We ran r²SCAN on a bismuth substitutional on selenium in KLi₂SbSe₄ (I-42m) (1 in 16) and found that its mean distance between the dopant and its 3 nearest neighbours is 2.845 angstrom and its relative change in volume per atom is 2.252 %.
We ran r²SCAN on a bismuth substitutional on titanium (site 2 of 5) in Ti₅V₃Al₂N₆ (P3m1) (20% Bi) and found that its mean distance between the dopant and its 3 nearest neighbours is 2.937 angstrom and its relative change in volume per atom is 11.92 %.